| formula | space group | functional | remark | mixing energy relative to Sc and Li in the Fm-3m structure [meV/atom] |
|---|---|---|---|---|
| Sc3Li | Pm-3m | PET-OMat-S (machine-learned potential) | doubtful: the cell and its end members may not have kept one structure | 175.1 |